Calculated properties

According to r²SCAN, Ca3Si3O8(OH)2 (space group P-1) has a shear modulus μ of 47 GPa and a Young's modulus (Y) of 117 GPa. At the r²SCAN level, Sc5GeTe4 (space group R-3m) shows a net magnetic moment μ of 0.00 μ_B/atom. According to r²SCAN, the (100) surface of ZrFeCo (space group Imma) has a specific surface energy of 2.34 J/m2. At the r²SCAN level, hafnium germanate (space group #141) shows a frequency of the highest optical mode at q = 0 neglecting LO–TO splitting of 921 cm-1, a differential Raman cross-section per unit volume of the most intense peak between 120 and 400 cm⁻¹ of 118.1 10⁻⁹ per cm and steradian, a fraction of the full spectrum's integrated Raman intensity due to the strongest line from 120 to 400 cm⁻¹ of 23 % and a total Raman scattering efficiency in the 120–400 cm⁻¹ range (excluding LO modes) of 272.7 10⁻⁹ per cm and steradian.